Relaxed structures from a DFT study of these cases:
- an O vacancy with 2 La in place of Hf and Zr beside it near the interface of orthorhombic Hf0.5Zr0.5O2(100) on amorphous Al2O3
- an O vacancy near the interface of orthorhombic Hf0.5Zr0.5O2(100) on amorphous Al2O3

They can include metastable forms and reference structures, such as a clean host or a free molecule. Learned potentials proposed many of the starting structures, and made any amorphous part.

A periodic cell (Al54Hf24La2O180Zr24, charge -1, net moment 1 μB), relaxed in HSE06:
284
Lattice="11.3069 0 0 0.0483 11.343 0 0 0 24.4208" pbc="T T T"
O 6.206 1.6 0.088
O 7.112 3.973 0.064
O 3.613 8.167 0.105
O 7.535 8.671 0.097
O 4.493 10.759 0.085
O 1.387 3.394 0.18
O 4.698 4.497 0.211
O 8.63 6.103 0.166
O 10.077 10.063 0.383
O 8.956 2.186 0.47
O 11.136 6.461 0.506
O 1.829 10.998 0.475
Zr 6.409 11.125 0.958
Zr 1.918 1.64 1.141
Zr 4.149 6.387 1.051
Zr 8.866 4.254 1.157
Zr 11.103 8.312 1.237
Hf 1.078 5.073 1.42
Hf 9.867 0.619 1.54
Hf 5.541 3.052 1.451
Hf 7.553 7.213 1.498
Hf 3.254 9.733 1.453
O 3.786 1.841 1.776
O 8.16 10.964 1.934
O 10.653 4.059 2.061
O 1.542 8.628 2.063
O 5.927 6.184 2.221
O 9.45 7.923 2.409
O 5.091 10.224 2.441
O 0.415 1.148 2.475
O 7.309 3.422 2.549
O 2.799 5.656 2.518
O 6.054 1.228 2.678
O 3.862 8.01 2.704
O 1.626 3.415 2.776
O 8.364 5.677 2.784
O 10.553 10.296 2.846
O 0.385 6.44 3.068
O 7.106 8.564 3.062
O 2.647 10.985 3.064
O 9.4 1.795 3.174
O 4.881 3.962 3.191
Zr 4.349 0.654 3.709
Zr 8.797 9.665 3.699
Zr 11.15 2.909 3.77
Zr 2.125 7.446 3.777
Zr 6.588 5.141 3.856
Hf 7.565 1.858 4.054
Hf 3.078 4.104 4.106
Hf 9.891 6.383 4.064
Hf 5.339 8.668 4.062
Hf 0.805 10.918 4.077
O 3.193 2.049 4.593
O 10.02 4.359 4.632
O 0.978 8.884 4.631
O 7.74 11.14 4.572
O 5.462 6.634 4.679
O 4.696 10.406 5.047
O 0.155 1.306 5.098
O 2.423 5.851 5.115
O 9.232 8.117 5.067
O 6.944 3.549 5.155
O 5.822 1.311 5.335
O 3.569 8.14 5.335
O 1.325 3.573 5.386
O 8.109 5.842 5.357
O 10.404 10.388 5.402
O 6.657 8.878 5.733
O 8.865 2.058 5.77
O 4.369 4.33 5.805
O 11.15 6.598 5.776
O 2.104 11.126 5.767
Zr 1.961 1.81 6.388
Zr 8.753 4.101 6.39
Zr 4.244 6.395 6.387
Zr 11.03 8.652 6.382
Zr 6.521 10.913 6.361
Hf 9.986 0.642 6.687
Hf 5.5 2.888 6.714
Hf 0.985 5.178 6.716
Hf 7.783 7.447 6.689
Hf 3.249 9.726 6.701
O 3.792 1.757 7.233
O 6.091 6.323 7.234
O 8.352 10.839 7.211
O 10.587 4.047 7.252
O 1.534 8.593 7.291
O 5.032 10.241 7.648
O 0.458 1.152 7.704
O 7.271 3.43 7.709
O 2.76 5.686 7.705
O 9.563 7.955 7.733
O 3.901 7.967 7.928
O 6.157 1.166 7.993
O 1.618 3.433 8.005
O 8.46 5.701 7.965
O 10.675 10.222 7.99
O 9.403 1.842 8.407
O 4.928 3.998 8.445
O 0.394 6.311 8.449
O 7.21 8.582 8.367
O 2.67 10.858 8.404
Zr 4.395 0.603 9.007
Zr 11.103 2.926 8.993
Zr 6.661 5.151 8.99
Zr 2.154 7.409 9.009
Zr 8.907 9.722 9.013
Hf 3.126 4.055 9.321
Hf 5.411 8.535 9.32
Hf 0.826 10.906 9.293
Hf 7.62 1.864 9.38
Hf 9.89 6.408 9.351
O 5.415 6.459 9.813
O 7.845 11.194 9.808
O 3.187 2.039 9.85
O 10.057 4.378 9.968
O 1.053 8.875 10.01
O 2.424 5.744 10.245
O 4.816 10.321 10.212
O 0.105 1.306 10.269
O 7.1 3.621 10.297
O 9.305 8.15 10.413
O 3.612 7.942 10.531
O 1.279 3.568 10.64
O 8.11 5.881 10.553
O 10.366 10.451 10.615
O 5.699 1.471 10.665
O 6.698 8.67 10.931
O 2.036 11.188 10.983
O 8.849 1.992 11.18
O 4.33 4.22 11.224
O 11.123 6.645 11.167
Zr 1.841 1.735 11.44
Zr 4.134 6.254 11.628
Zr 8.633 4.127 11.654
Zr 11.059 8.774 11.678
La 6.653 10.835 11.768
Hf 0.825 5.116 11.869
Hf 7.859 7.372 11.961
La 3.316 9.646 12.023
Hf 10.107 0.64 12.171
Hf 5.281 2.702 12.26
O 5.935 6.677 12.417
O 10.482 4.154 12.625
O 3.347 1.971 12.754
O 2.381 5.921 12.754
O 0.418 1.706 12.921
O 8.72 10.724 12.885
O 7.092 3.357 12.971
O 1.374 8.405 12.965
O 11.325 10.401 13.044
O 8.336 5.684 13.138
O 9.631 8.081 13.163
O 5.89 0.991 13.387
O 3.895 7.614 13.516
O 7.254 8.404 13.722
O 9.451 2.015 13.895
Al 10.973 3.021 13.936
O 1.365 3.889 13.932
Al 5.637 7.601 14.004
Al 2.136 7.127 14.109
O 2.91 10.393 14.138
Al 2.84 2.858 14.205
O 4.374 3.749 14.177
Al 8.656 9.491 14.153
Al 1.224 9.843 14.282
Al 7.906 2.667 14.361
O 0.307 6.342 14.544
Al 10.177 7.327 14.737
Al 7.722 5.628 14.777
O 5.972 5.984 14.885
Al 6.288 0.316 14.95
Al 4.464 5.104 15.242
Al 4.156 9.868 15.265
O 7.695 10.503 15.325
Al 0.97 4.933 15.442
O 2.764 5.767 15.417
O 1.636 8.362 15.409
O 10.05 9.03 15.41
O 7.033 1.76 15.545
O 8.121 4.058 15.459
O 2.27 2.102 15.588
O 10.814 3.842 15.619
O 5.278 8.45 15.572
O 8.886 6.603 15.732
O 0.766 10.927 15.705
O 5.008 11.3 15.981
Al 1.611 0.893 16.555
Al 10.992 9.928 16.637
Al 9.398 3.907 16.703
O 3.227 9.869 16.773
O 4.448 4.841 16.998
Al 8.166 10.277 17.006
Al 6.129 8.115 17.093
Al 2.175 8.575 17.071
Al 7.34 1.965 17.232
O 1.169 5.193 17.268
O 9.083 2.276 17.366
O 7.869 8.587 17.367
Al 2.924 5.617 17.508
O 6.65 6.424 17.495
O 9.776 10.85 17.468
Al 4.302 11.012 17.63
Al 8.563 6.841 17.682
O 7.272 0.277 17.799
O 0.417 1.331 17.811
O 3.107 7.328 17.84
O 2.767 0.682 17.9
O 6.447 3.189 17.945
Al 5.939 4.823 17.95
O 0.678 9.141 17.878
O 9.008 5.045 17.994
O 5.401 9.415 18.012
Al 10.064 1.112 18.324
O 10.322 7.119 18.293
Al 0.216 5.832 18.619
O 5.043 0.303 19.093
Al 1.606 1.083 19.211
O 3.107 5.317 19.337
Al 11.328 8.302 19.35
Al 6.871 0.109 19.503
O 1.212 6.98 19.514
O 5.844 4.912 19.712
O 7.991 6.776 19.746
Al 5.019 9.194 19.684
O 10.209 2.12 19.832
O 1.671 2.837 19.778
O 10.852 4.731 19.808
Al 3.064 7.209 19.79
O 5.003 7.456 19.907
O 3.234 9.185 19.878
O 8.822 0.19 19.962
Al 9.047 5.129 19.976
O 0.513 11.164 20.01
O 9.815 8.884 20.164
O 8.117 3.699 20.327
Al 3.052 3.863 20.278
O 6.833 1.615 20.413
O 4.444 2.818 20.381
Al 0.087 3.208 20.449
Al 6.319 6.43 20.361
O 6.426 10.029 20.413
O 2.723 0.533 20.547
Al 4.393 1.074 20.511
Al 6.277 3.357 20.505
Al 8.61 1.986 20.656
Al 10.243 10.568 20.679
Al 2.043 10.218 20.764
O 0.812 8.921 20.992
Al 8.906 7.674 21.174
O 9.325 5.975 21.59
O 3.038 7.156 21.813
O 4.964 0.294 22.008
O 2.51 4.29 21.959
O 7.746 8.69 22.048
O 6.428 6.245 22.095
O 0.217 2.766 22.151
Al 6.287 10.319 22.154
O 6.25 3.515 22.308
O 8.749 2.059 22.414
Al 0.269 8.098 22.433
O 2.771 10.075 22.428
O 10.272 10.558 22.424
O 0.47 6.344 22.451
O 5.292 8.882 22.551
Al 2.126 5.896 22.659
Al 3.591 8.54 22.805
Al 1.787 2.985 22.94
O 9.867 7.974 22.909
Al 3.595 0.122 23.143
Al 6.595 7.777 23.115
Al 10.061 5.994 23.312
O 2.727 1.608 23.396
Al 7.321 2.498 23.426
Al 10.186 2.472 23.433
Al 6.059 4.98 23.416
Al 8.835 9.569 23.418
O 7.423 10.865 23.402
O 10.036 4.221 23.79
O 0.808 8.935 23.844
Al 0.233 10.67 23.826
O 11.125 1.087 24.235
O 5.92 6.69 24.337
O 2.423 5.828 24.381

A periodic cell (Al54Hf24La2O180Zr24, charge -2), relaxed in HSE06:
284
Lattice="11.3069 0 0 0.0483 11.343 0 0 0 24.4208" pbc="T T T"
O 7.109 3.95 0.018
O 6.191 1.598 0.07
O 3.602 8.155 0.119
O 7.545 8.646 0.101
O 4.481 10.758 0.093
O 1.361 3.38 0.165
O 4.694 4.488 0.209
O 8.621 6.084 0.169
O 10.076 10.038 0.397
O 9.005 2.184 0.525
O 11.131 6.442 0.506
O 1.828 10.985 0.475
Zr 6.405 11.127 0.955
Zr 1.91 1.633 1.13
Zr 4.143 6.379 1.054
Zr 8.856 4.235 1.15
Zr 11.102 8.286 1.245
Hf 5.536 3.05 1.446
Hf 1.073 5.062 1.416
Hf 9.87 0.605 1.546
Hf 7.551 7.2 1.502
Hf 3.253 9.729 1.46
O 3.778 1.844 1.767
O 8.152 10.959 1.935
O 10.642 4.075 2.071
O 1.539 8.634 2.069
O 5.917 6.18 2.221
O 9.441 7.918 2.415
O 5.09 10.227 2.447
O 0.414 1.147 2.474
O 7.299 3.423 2.538
O 2.79 5.659 2.52
O 6.049 1.234 2.673
O 3.858 8.013 2.713
O 1.619 3.417 2.772
O 8.354 5.672 2.792
O 10.545 10.295 2.865
O 0.376 6.46 3.061
O 7.098 8.56 3.064
O 2.645 10.989 3.067
O 9.401 1.788 3.191
O 4.872 3.962 3.186
Zr 4.342 0.665 3.71
Zr 8.782 9.67 3.701
Zr 11.139 2.918 3.771
Zr 2.116 7.459 3.782
Zr 6.576 5.15 3.862
Hf 7.563 1.867 4.056
Hf 3.071 4.115 4.107
Hf 9.881 6.392 4.064
Hf 5.333 8.682 4.069
Hf 0.799 10.928 4.083
O 3.186 2.06 4.589
O 10.015 4.369 4.634
O 0.976 8.899 4.635
O 7.729 11.151 4.571
O 5.457 6.647 4.678
O 0.15 1.321 5.101
O 2.418 5.866 5.117
O 9.225 8.131 5.07
O 4.69 10.425 5.054
O 6.942 3.562 5.153
O 5.816 1.33 5.335
O 3.567 8.158 5.341
O 1.322 3.589 5.386
O 8.104 5.858 5.36
O 10.404 10.404 5.414
O 6.651 8.897 5.736
O 8.854 2.074 5.775
O 4.367 4.35 5.798
O 11.145 6.616 5.77
O 2.1 11.145 5.769
Zr 1.954 1.829 6.391
Zr 8.749 4.12 6.397
Zr 4.24 6.417 6.395
Zr 11.025 8.671 6.391
Zr 6.515 10.936 6.368
Hf 9.983 0.661 6.694
Hf 5.497 2.913 6.721
Hf 0.98 5.201 6.719
Hf 7.779 7.468 6.697
Hf 3.249 9.749 6.71
O 3.784 1.788 7.231
O 10.583 4.071 7.248
O 6.087 6.338 7.228
O 8.345 10.862 7.209
O 1.534 8.618 7.284
O 0.454 1.179 7.707
O 7.265 3.461 7.716
O 2.758 5.713 7.707
O 9.558 7.982 7.734
O 5.03 10.269 7.659
O 3.902 7.999 7.936
O 6.147 1.198 7.994
O 1.607 3.466 8.009
O 8.454 5.73 7.968
O 10.668 10.253 7.997
O 9.399 1.871 8.406
O 4.915 4.032 8.444
O 0.39 6.344 8.439
O 7.203 8.604 8.37
O 2.664 10.887 8.408
Zr 4.384 0.644 9.019
Zr 11.098 2.954 9.003
Zr 6.652 5.192 9
Zr 2.15 7.453 9.017
Zr 8.897 9.755 9.028
Hf 3.111 4.098 9.325
Hf 5.409 8.596 9.34
Hf 0.82 10.938 9.305
Hf 7.617 1.9 9.384
Hf 9.89 6.439 9.355
O 5.416 6.517 9.811
O 7.83 11.227 9.8
O 3.165 2.075 9.851
O 10.05 4.407 9.951
O 1.029 8.904 9.984
O 2.415 5.795 10.248
O 4.812 10.38 10.226
O 0.108 1.345 10.274
O 7.064 3.654 10.308
O 9.306 8.181 10.411
O 3.604 8.009 10.543
O 8.103 5.917 10.553
O 10.36 10.488 10.613
O 5.673 1.515 10.663
O 1.287 3.602 10.659
O 6.703 8.746 10.944
O 2.025 11.213 11.001
O 8.818 2.021 11.167
O 4.323 4.295 11.194
O 11.124 6.669 11.158
Zr 1.839 1.758 11.466
Zr 4.132 6.333 11.632
Zr 8.631 4.179 11.671
Zr 11.064 8.81 11.684
La 6.642 10.92 11.805
Hf 0.829 5.153 11.883
Hf 7.869 7.428 11.966
La 3.361 9.718 12.094
Hf 10.072 0.663 12.187
Hf 5.317 2.839 12.198
O 5.945 6.734 12.408
O 10.493 4.17 12.603
O 3.416 1.968 12.731
O 2.398 5.928 12.766
O 0.39 1.711 12.935
O 7.053 3.621 12.944
O 1.386 8.428 12.947
O 8.713 10.707 12.874
O 8.425 5.763 13.126
O 11.299 10.419 13.058
O 9.662 8.113 13.152
O 6.35 1.311 13.391
O 3.9 7.637 13.505
O 9.354 2.051 13.816
O 7.309 8.371 13.763
Al 10.909 3.028 13.92
O 1.373 3.855 13.945
Al 5.652 7.653 14.022
O 4.379 3.773 14.144
Al 2.138 7.148 14.104
Al 7.68 2.533 14.243
Al 2.871 2.839 14.2
Al 8.672 9.498 14.178
O 2.842 10.457 14.152
Al 1.198 9.85 14.293
O 0.304 6.323 14.496
Al 7.703 5.58 14.714
Al 10.153 7.289 14.708
Al 6.278 0.25 14.898
O 5.97 5.994 14.851
Al 4.28 9.989 15.145
Al 4.471 5.124 15.22
O 8.028 3.995 15.385
Al 0.956 4.921 15.418
O 2.766 5.777 15.416
O 1.599 8.355 15.397
O 10.057 8.983 15.431
O 7.771 10.511 15.366
O 7.011 1.696 15.625
O 2.351 2.044 15.58
O 10.77 3.853 15.581
O 5.286 8.438 15.595
O 8.884 6.535 15.718
O 0.736 10.913 15.731
O 4.999 0.048 16.064
Al 1.671 0.84 16.539
Al 9.31 3.91 16.613
O 3.275 9.871 16.677
Al 10.998 9.878 16.659
O 4.459 4.825 16.973
Al 2.222 8.59 17.027
Al 8.184 10.27 17.047
Al 6.139 8.102 17.087
O 1.165 5.162 17.243
Al 7.314 1.927 17.275
O 9.07 2.286 17.32
O 7.886 8.568 17.379
Al 2.923 5.604 17.475
O 6.646 6.409 17.489
O 9.812 10.839 17.524
Al 8.558 6.81 17.647
Al 4.32 10.971 17.627
O 0.473 1.366 17.774
O 3.088 7.314 17.834
O 7.328 0.254 17.895
O 2.767 0.608 17.93
Al 5.944 4.805 17.939
O 0.711 9.102 17.882
O 6.44 3.153 18.048
O 8.951 5.012 17.964
O 5.404 9.383 18.022
Al 10.12 1.169 18.188
O 10.32 7.073 18.281
Al 0.211 5.782 18.604
O 5.035 0.231 19.127
Al 1.609 1.044 19.215
O 3.095 5.283 19.31
Al 11.339 8.258 19.345
O 1.197 6.918 19.528
Al 6.873 0.048 19.575
O 5.83 4.916 19.7
O 7.978 6.749 19.749
Al 4.988 9.178 19.681
O 10.159 2.007 19.794
O 1.635 2.796 19.787
O 10.815 4.657 19.762
Al 3.048 7.18 19.772
O 4.973 7.438 19.917
O 3.206 9.159 19.868
Al 9.017 5.089 19.951
O 0.506 11.131 20.011
O 8.702 0.088 20.186
O 9.828 8.841 20.162
O 4.412 2.793 20.339
O 8.115 3.64 20.323
Al 3.018 3.834 20.26
O 6.775 1.586 20.447
Al 0.028 3.132 20.417
Al 6.256 3.332 20.422
Al 6.303 6.425 20.356
Al 4.392 1.051 20.515
O 6.383 9.967 20.453
O 2.715 0.51 20.571
Al 8.569 1.905 20.678
Al 10.221 10.536 20.687
Al 2.03 10.191 20.764
O 0.82 8.879 20.994
Al 8.901 7.638 21.162
O 9.328 5.938 21.572
O 3.037 7.125 21.823
O 2.481 4.258 21.948
O 4.951 0.284 22.03
O 0.164 2.724 22.131
O 6.425 6.241 22.091
O 7.758 8.661 22.056
Al 6.263 10.3 22.178
O 6.184 3.529 22.253
O 8.701 2.049 22.443
Al 0.265 8.074 22.437
O 2.765 10.044 22.432
O 10.293 10.505 22.436
O 0.465 6.317 22.455
O 5.287 8.861 22.593
Al 2.119 5.865 22.656
Al 3.585 8.51 22.813
Al 1.739 2.954 22.917
O 9.867 7.934 22.917
Al 3.569 0.103 23.144
Al 6.602 7.759 23.119
Al 7.219 2.507 23.34
Al 10.053 5.972 23.301
O 2.696 1.591 23.39
Al 10.152 2.45 23.45
Al 6.04 4.978 23.396
Al 8.839 9.538 23.417
O 7.41 10.837 23.421
O 10.03 4.206 23.787
Al 0.232 10.641 23.832
O 0.807 8.904 23.854
O 11.119 1.059 24.227
O 5.913 6.674 24.335
O 2.421 5.807 24.38
